Calculated properties

tetragonal As1 Cu3 S4 in I-42m, tetragonal, Te_As, 1/5 substitution; TM; average DOS within approximately ±0.4 eV of the Fermi level 0.316 states/eV per atom
triclinic ordered Zr0.5Ti0.5TaSnTe6 in P1, triclinic; r2SCAN+rVV10; average DOS within approximately ±0.4 eV of the Fermi level 0.422 states/eV per atom
orthorhombic Ca3 Fe1 N3(0 0 1) in Cmcm, orthorhombic, t_film = 9.9 Å; HSE06; magnetic moment per atom 0.43 μB/atom
monoclinic Ge2 Na1 O6 Sc1(0 0 1) in C2/c, monoclinic, t_film = 8.0 Å; r2SCAN; VBM depth below vacuum 6.08 eV
tetragonal Al1 Ge1 Sc1(1 0 0) in P4/nmm, tetragonal, t_film = 15.4 Å; BEEF-vdW (remark: doubtful: it includes the strain energy of another functional's geometry); surface energy per unit area 1.18 J/m2
orthorhombic lanthanum iodide (LaI3) in Cmcm, orthorhombic, two-dimensional (2D) nanosheet, 1-layer-thick film; HISS; electron affinity χ 3.61 eV
monoclinic ordered Hf0.5Ti0.5GeO4 in Cm, monoclinic, neutral Ti_Ge (site 2 of 2), 36-atom supercell; HSE06; average outward breathing displacement of the defect's nearest neighbours 0.045 angstrom; maximum change in position of a host atom 0.119 angstrom
trigonal Bi2 Te1 in P-3m1, trigonal, Sb_Bi (site 2 of 3), 1/24 substitution; LAK; calculated gap between the highest occupied and lowest unoccupied levels 0.000 eV
tetragonal Se1 Ta2 in P4/nmm, tetragonal; HSE12s; average DOS within approximately ±0.4 eV of the Fermi level 0.505 states/eV per atom
ScTaO4 in P2/m, sheet, 1 layer; HSE06+D3(BJ); fraction of incident light absorbed by the unsupported film at 589 nm 0.000 %; fraction of incident light absorbed by the unsupported film at 193 nm 10.48 %
tetragonal Pt3 Ti5 in P-4m2, tetragonal, neutral V_Pt (14-fold site), 32-atom supercell; PBEsol; average DOS within approximately ±0.4 eV of the Fermi level 0.988 states/eV per atom
rhombohedral Co1 Fe6 in R-3m, rhombohedral; PBEsol; average DOS within approximately ±0.4 eV of the Fermi level 0.853 states/eV per atom; near-EF spin polarization 22.80 %; maximum local spin moment 2.492 μB
orthorhombic La2 Pd2 Sn1 Zn1 in Pmc2_1, orthorhombic; PBEsol; longitudinal sound velocity vl (polycrystalline) 3.658 km s⁻¹; polycrystalline shear wave velocity 1.581 km s⁻¹; elastic Debye temperature θD 189.3 K
orthorhombic Co1 Ni5 Pd2 in Immm, orthorhombic; r2SCAN; atomic volume 11.9 Å³/atom
La3In2 in Immm; SCAN+rVV10; average DOS within approximately ±0.4 eV of the Fermi level 0.792 states/eV per atom
tetragonal Mg1 Mo1 Pt6 in P4/mmm, tetragonal, neutral V_Pt (next to 4 Mo and 8 Pt), 32-atom simulation cell, with respect to the elemental phases; r2SCAN; defect formation enthalpy ΔHf 1.57 eV
Ti2In2AgAl3 in Pmmm; r2SCAN; atomic volume 17.4 Å³/atom
Cu6ZnO8 in I4/mmm, F substituting for O, 1 in 16; WC; average DOS within approximately ±0.4 eV of the Fermi level 0.473 states/eV per atom
Y2NiN2 in I4/mmm; PBEsol+DMFT; long-time d-shell moment in the paramagnet (maximum over sites) 0.000 μB; maximum instantaneous local moment of a d shell 0.873 μB; m*/m_band 1.085
Co1 Ga2 Ti1, thin film exposing the (001) face, ca. 9 Å thick, in the ordered crystal's own setting, outermost Ga sites occupied by Si; PBEsol; average nearest-neighbour interatomic distance 2.345 angstrom; geometric thickness (center to center of the outermost atoms) 8.251 angstrom; first-neighbor distance from a substitutional site to the film's host atoms 2.263 angstrom
orthorhombic Au2 Ge1 S4 Zn1 in Pmn2_1, orthorhombic; r2SCAN (remark: doubtful); directionally averaged hole effective mass (harmonic mean) 0.895 m0
Th2NSbO in I-4m2, (100) surface, 12.0 Å film; PBEsol; E_vac − EF 3.10 eV
tetragonal As1 Nb2 Ta1 in I-4, tetragonal; HSE06; average DOS within approximately ±0.4 eV of the Fermi level 0.466 states/eV per atom
orthorhombic Ca1 Mg2 Rh1(0 1 0) in Pnma, orthorhombic, t_film = 3.9 Å; HSE06 (remark: doubtful: it includes the strain energy of another functional's geometry); surface energy per unit area 0.77 J/m2